Calculated properties

RbTlNiBr6 [P312, no. 149]
functional: r²SCAN+U+rVV10
sizes of spin moments (with spin-orbit coupling, Ni): 1.64 μB
net spin moment (with spin-orbit coupling): 2.00 μB per formula unit